DFT-PBEsol predicts that Fe7AlN2 (P4/mmm) has a net magnetic moment μ of 0.97 Bohr magnetons per atom.

DFT-r2SCAN predicts that C18H16Cl2N4Pd (P-1, No. 2) (remark: doubtful) has an electron effective mass of 8.85 mₑ.